Calculated properties

TlNa₅S₄ in No. 11; r2SCAN shifted to the HSE06 gap; refractive index at 589 nm (along b) 2.24; refractive index at 589 nm (along c) 2.26; refractive index at 589 nm (along a) 2.35
CuGaAl2 in Cmcm; r²SCAN; unscreened plasma energy of free electrons 8.36 eV; least unscreened plasma energy over polarisations 7.18 eV; lowest plasmon 14.93 eV; plasmonic quality −ε1/ε2 at 633 nm 0.95; sunlight absorbed by an opaque piece 19 %; daylight through a 10 nm film 10 %
PdCa₃Ge₃ in No. 63; r²SCAN; colour CIELAB (L*) 75; colour CIELAB (a*) -1; colour CIELAB (b*) 3; colour CIELAB (C*) 3
AlGa₂ZnAs₄ in No. 121; r²SCAN; plasma frequency 3.58 eV; rms Fermi velocity 5.72 ×10⁵ m/s; resistivity times mean free path 23.1 ×10⁻¹⁶ Ω m²
GaFe₂Ba₃O₉ in No. 164; r2SCAN+U; net moment 0.5 μB per atom
Ga₂Mn₅V in No. 139; r²SCAN; wavelength (dip in reflectance) 410 nm; reflectance (dip in reflectance) 44 %
panichiite (ammonium chlorostannate); HSE; computed band gap 3.9 eV
Ga₂Ag₂Ca in No. 139; r²SCAN; resistivity times mean free path along worst axis 10.8 ×10⁻¹⁶ Ω m²